Computed values

When Sr3AlO (space group Pm-3m) (on the lattice of Sr3InO) is calculated with optB88-vdW, the theoretical band gap is 0.00 eV.